Computed values

Compound & Space group & Case & Functional & Remark & Result \\
\hline
AgGdOSe & P4/nmm & - & DFT-PBEsol & - & wavenumber of the lowest-lying optical phonon at the Brillouin zone centre (negative if imaginary) 35.30 cm-1 \\
Mg4SSeTe2 & Aem2 & - & DFT-PBEsol & - & wavenumber of the lowest-lying optical phonon at the Brillouin zone centre (negative if imaginary) 39.69 cm-1 \\
C12H16Cl4N2O6Pt & P-1 & at 4 GPa & r²SCAN+D3(BJ) & - & wavenumber of the lowest-lying optical phonon at the Brillouin zone centre (negative if imaginary) 57.46 cm-1 \\
Ni6PbZn & P-6m2 & - & MACE-MPA-0 (machine-learned potential) & - & wavenumber of the lowest-lying optical phonon at the Brillouin zone centre (negative if imaginary) 78.19 cm-1 \\
In2Al4As5Bi & P3m1 & - & PET-MAD-S 1.6 (machine-learned potential) & - & wavenumber of the lowest-lying optical phonon at the Brillouin zone centre (negative if imaginary) 30.48 cm-1 \\
MgPd2Ta & Cmmm & - & PET-MAD-S 1.6 (machine-learned potential) & - & wavenumber of the lowest-lying optical phonon at the Brillouin zone centre (negative if imaginary) 67.37 cm-1 \\
Ba2TlVO6 & R-3 & - & DFT-PBEsol & - & wavenumber of the lowest-lying optical phonon at the Brillouin zone centre (negative if imaginary) 24.04 cm-1; mean electronic dielectric constant ε∞ 7.112; isotropically averaged refractive index n(λ → ∞) 2.667 \\
MoPd7 & I4/mmm & - & DFT-PBEsol & - & wavenumber of the lowest-lying optical phonon at the Brillouin zone centre (negative if imaginary) 109.7 cm-1 \\
GaO3Sc & P63/mmc & on the lattice of ScInO3 & DFT-PBEsol & - & wavenumber of the lowest-lying optical phonon at the Brillouin zone centre (negative if imaginary) -45.88 cm-1; mean electronic dielectric constant ε∞ 5.209; isotropically averaged refractive index n(λ → ∞) 2.282 \\
Pd2F5 & C2/c & - & PET-OMat-S (machine-learned potential) & - & wavenumber of the lowest-lying optical phonon at the Brillouin zone centre (negative if imaginary) 70.95 cm-1 \\
Fe3Re13 & Amm2 & - & MACE-MPA-0 (machine-learned potential) & - & wavenumber of the lowest-lying optical phonon at the Brillouin zone centre (negative if imaginary) 37.68 cm-1 \\
Cu7Pd2Sn3 & Imm2 & - & MACE-MPA-0 (machine-learned potential) & - & wavenumber of the lowest-lying optical phonon at the Brillouin zone centre (negative if imaginary) 64.48 cm-1 \\
BaO2PbS2Zn2 & P3m1 & - & rev-vdW-DF2 & - & wavenumber of the lowest-lying optical phonon at the Brillouin zone centre (negative if imaginary) 40.00 cm-1 \\
K2NbO4Tl & I-42m & - & DFT-PBEsol & - & wavenumber of the lowest-lying optical phonon at the Brillouin zone centre (negative if imaginary) -59.12 cm-1; mean electronic dielectric constant ε∞ 3.592; isotropically averaged refractive index n(λ → ∞) 1.895; birefringence (ne − no) 0.159 \\
Au3Ti & Pm-3m & - & EAM (force field) & - & wavenumber of the lowest-lying optical phonon at the Brillouin zone centre (negative if imaginary) 77.90 cm-1 \\
AlBa2O4 & I4/mmm & - & DFT-HSE06 & - & wavenumber of the lowest-lying optical phonon at the Brillouin zone centre (negative if imaginary) 97.15 cm-1 \\
Zr2Ni3Si4 & P-3m1 & - & MACE-MPA-0 (machine-learned potential) & - & wavenumber of the lowest-lying optical phonon at the Brillouin zone centre (negative if imaginary) 55.58 cm-1 \\
beta-KrF2 & P42/mnm & at 4 GPa & HSE06+D3 & - & wavenumber of the lowest-lying optical phonon at the Brillouin zone centre (negative if imaginary) 45.83 cm-1 \\
CsIO3 & R3m & -2.4% biaxial strain in the (0001) plane, other dimensions held & BLYP & - & wavenumber of the lowest-lying optical phonon at the Brillouin zone centre (negative if imaginary) 69.06 cm-1 \\
BaCu2Ga2 & P4/nmm & - & DFT-r2SCAN & - & wavenumber of the lowest-lying optical phonon at the Brillouin zone centre (negative if imaginary) -43.20 cm-1 \\
CdS7SeZn7 & P3m1 & - & Stillinger-Weber (force field) & - & wavenumber of the lowest-lying optical phonon at the Brillouin zone centre (negative if imaginary) 28.78 cm-1 \\
Ti4W5 & I4/mmm & - & EAM (force field) & - & wavenumber of the lowest-lying optical phonon at the Brillouin zone centre (negative if imaginary) 77.77 cm-1 \\
GeC & P63/mmc & - & GFN1-xTB (tight binding) & doubtful: it relaxed to a cell whose proportions differ from the given one's by over 8% & wavenumber of the lowest-lying optical phonon at the Brillouin zone centre (negative if imaginary) 19.25 cm-1 \\
C10H14FeN4O12 & P-1 & - & r²SCAN+rVV10 & - & wavenumber of the lowest-lying optical phonon at the Brillouin zone centre (negative if imaginary) 67.26 cm-1 \\